Calculated properties

One triplet O2 molecule in Sc2O3 in non-crystalline form (at one cell's bottleneck, centred 1.57 Å from the nearest atom of the undisturbed glass, closest contact O to Sc 2.22 Å, at the transition state) was studied in r2SCAN+rVV10 (remark: a learned potential made the glass; bonds of the glass change; the search can miss sites where the gas takes an electron or reacts; for the intact gas, which may also react with the glass; what the saddle joins is unconfirmed; the gas is partly an ion, which semilocal DFT favours; some of the gas's spin passes to the glass; a lower path may be missing; the top is approximate, as no saddle converged), where its overall charge on the molecule by Bader partitioning equals -0.71 e, its retained fraction of the free molecule's spin moment, m/m_free equals 0.59, its intramolecular bond distance equals 1.334 Å, its largest single-atom displacement of the glass network equals 1.11 Å and its strain energy of the glass network equals 2.33 eV.